Computed values

monoclinic Au<sub>2</sub>ClF<sub>3</sub> (C2, No. 5) was studied in HSE06+D3(BJ), where its volume equals 17.7 Å³ per atom. Within PBEsol, substitutional Zn on the Cu site in tetragonal AgCu<sub>2</sub>Cl<sub>4</sub> (P-42m, No. 111) (1/8 substitution) is found to have an electronic density of states near the Fermi level (within about 0.4 eV) of 0.830 states/eV per atom, a spin polarization around the Fermi energy of -18.28 %, a total spin moment m<sub>s</sub> of the cell of 1.938 μB and a largest atomic spin magnetic moment of 0.198 μB. Within PBEsol, substitutional Ni on the Pd site in rhombohedral SrMgPdAg (R3m, No. 160) (1/8 substitution) is found to have an electronic density of states near the Fermi level (within about 0.4 eV) of 0.405 states/eV per atom. A film with its surfaces parallel to the (0001) planes of HfPd<sub>3</sub> (t ≈ 12 Å, outermost Pd atoms replaced with Ni) was studied in PBEsol, where its average nearest-neighbor distance equals 2.632 Å, its thickness between the outermost atoms equals 8.781 Å and its minimum distance d<sub>min</sub> from a substitution site to any atom in the rest of the slab equals 2.519 Å. hexagonal MoIr<sub>3</sub> (P6<sub>3</sub>/mmc, No. 194) was studied in r2SCAN, where its enthalpy of formation equals -0.36 eV/atom. A (11-20) slab of hexagonal Mn<sub>4</sub>AuC<sub>2</sub>As (P-6m2, No. 187) (film 4.4 angstroms in thickness) was studied in HSE12s, where its calculated band gap equals 0.00 eV. Ta4V4GaGe3 (P2/m) was studied in r2SCAN, where its density equals 11.20 g/cm3, its average nearest-neighbor distance equals 2.641 Å, its lattice parameter a equals 5.119 Å, its b lattice parameter equals 4.967 Å, its cell length c equals 7.089 Å and its lattice parameter β (conventional cell) equals 90.41 deg. A neutral Al vacancy (site 1 of 2) in Hf4Ta2Al3C3 (C2/c) (24-atom cell) was studied in r2SCAN, where its electronic density of states near the Fermi level (within about 0.4 eV) equals 0.437 states/eV per atom. monoclinic Cu<sub>3</sub>AgCd<sub>2</sub>Ge<sub>2</sub>Te<sub>8</sub> (C2, No. 5) was studied in PBEsol, where its mean Cu–neighbor distance (4 nearest neighbors) equals 2.548 Å and its mean Ag–neighbor distance (4 nearest neighbors) equals 2.705 Å. A neutral N interstitial defect in trigonal MgLaPt (P31m, No. 157) (27-site supercell) was studied in r²SCAN+SOC, where its electronic density of states near the Fermi level (within about 0.4 eV) equals 0.613 states/eV per atom. Substitutional S on the O site in cubic Ba<sub>2</sub>NiOsO<sub>6</sub> (Fm-3m, No. 225) (1/24 substitution) was studied in TM (remark: doubtful: it includes the strain energy of another functional's geometry), where its substitution energy equals 3.29 eV. Within HSE06, monoclinic K<sub>3</sub>BAs<sub>2</sub> (C2/c, No. 15) is found to have a calculated max. energy gap near E<sub>F</sub> of 1.972 eV and a calculated E<sub>LUMO</sub> − E<sub>HOMO</sub> of 1.972 eV. Within PBEsol, a (100) slab of tetragonal LiCaAs (P4/nmm, No. 129) (film 10.5 angstroms in thickness) (remark: doubtful: the cell, or its vacuum, may be too small for this result) is found to have an ionization potential of 2.88 eV. Within r²SCAN+D3(BJ)-ATM, a neutral missing P atom (site 6 of 6) in orthorhombic Ga<sub>3</sub>Al<sub>5</sub>P<sub>8</sub> (Amm2, No. 38) (32-site supercell) is found to have a largest atomic spin magnetic moment of 0.075 μB. A film with its surfaces parallel to the (100) planes of BaCaZn (thickness ≈ 14 Å, indices referred to the ordered cell, Cd substituted for the outermost Ca) was studied in PBEsol, where its average nearest-neighbor distance equals 3.129 Å, its thickness between the outermost atoms equals 11.62 Å and its minimum distance d<sub>min</sub> from a substitution site to any atom in the rest of the slab equals 2.785 Å. Within LDA, a (100) slab of orthorhombic ScNiSn (Pnma, No. 62) (film 9.9 angstroms in thickness) is found to have an electronic density of states near the Fermi level (within about 0.2 eV) of 0.573 states/eV per atom. Within PET-OMAD-S (machine-learned potential), Cd substituting for Ca in CaSc2O4 (Cmcm) (1 in 6) is found to have a substitution energy of 4.34 eV. Within PBEsol, tetragonal Sc<sub>2</sub>TaV<sub>5</sub>Ru<sub>8</sub> (I4/mmm, No. 139) is found to have an aggregate compressional wave velocity V<sub>P</sub> of 6.146 km/s, an aggregate shear-wave velocity V<sub>S</sub> of 3.170 km/s and a Debye temperature from elastic wave velocities of 438.2 K. Within HSE06, substitutional Mo on the Ge site in Cr3Si-type V<sub>3</sub>Ge (1/8 substitution) is found to have a substitution energy of 1.43 eV. Substitutional Te on the Si site in magnesium metasilicate ilmenite (1/8 substitution) was studied in LDA (remark: doubtful: it includes the strain energy of another functional's geometry), where its substitution energy equals 7.95 eV. Within MACE-MPA-0 (machine-learned potential), substitutional Ga on the Co site (next to 10 Co and 2 Cu) in monoclinic Co<sub>6</sub>Cu (C2/m, No. 12) (1/30 substitution) is found to have a substitution energy of -0.41 eV. Substitutional Ir on the Si site in tetragonal ditantalum silicide (I4/mcm, No. 140) (1/8 substitution) was studied in optB88-vdW, where its electronic density of states near the Fermi level (within about 0.4 eV) equals 0.604 states/eV per atom. Within PBEsol, orthorhombic K<sub>3</sub>Ag<sub>5</sub>F<sub>8</sub> (Amm2, No. 38) is found to have an enthalpy of formation of -1.52 eV/atom. Substitutional Mo on the Ti site in C49 titanium disilicide (x_Mo = 10%) was studied in HSE06, where its electronic density of states near the Fermi level (within about 0.4 eV) equals 0.254 states/eV per atom.